Computed values

Calculations on ZnSn2GeO4 [Cm] (+2.4% biaxial strain in the (100) plane, other dimensions held) with GGA-PBE yield an energy relative to the unstrained structure of 6.312 meV atom⁻¹ and a mean biaxial stress (tension positive) of 2.513 GPa. With PW91, we obtain for antiperovskite Mn3GaC (spins ferromagnetic) a computed Eg of 0.0 eV.